Calculated properties

AgCl (100), reaction Ag* + Cl* + pyridine(g) → Ag vacancy + AgCl(py)(g) (py = pyridine) at a top Ag atom (originally bonded to 4 Cl), surface area of 1.81 nm² per cell
functional: ωB97M-V//r2SCAN+rVV10
remark: not checked against measurements; the whole slab distorted, so it may not be the real surface
overall reaction energy, normalized per atom removed: 1.81 eV